Calculated properties

* C18H12F3NO3 (P-1): r2SCAN+rVV10 shifted to the HSE06 gap refractive index (589 nm, 31° from c) 1.63, n(589 nm) at 8° from the b axis 1.78, real part of the refractive index at 589 nm with the electric field 33° off the a axis 2.15